Computed values

With r2SCAN+rVV10, we obtain for RP-structured Ba4Hf3O10 (film with 0% equibiaxial strain in the (001) plane, I4/mmm symmetry, Ruddlesden-Popper prototype cell axes, a ≤ b) (remark: not checked against measurements) an a-axis lattice constant of 4.162 Å, a b of 4.162 Å, a unit cell parameter c of 30.063 Å, a V per formula unit of 260.41 Å3 and an avg. ∠M–X–M (X = anion linking MX₆ octahedra) of 179.3 deg. With PBEsol ΔSCF on r2SCAN+rVV10 geometries, we obtain for a surface Co atom (bonded to 9 Co, and to Cl of the adsorbate; 0.1 Å above the adsorbate-free surface's top heavy atom; one of 8 alike) beside the adsorbed product of the step TaCl5 → TaCl4* + Cl* on bare Co(0001) (coverage 1.19 per nm²) (remark: its lab check passed, but had no case like this; the product may have lower forms; about the mean of a spin-split line) a Co 2p3/2 chemical shift referenced to the substrate's own Co 2p3/2 line of -0.22 eV.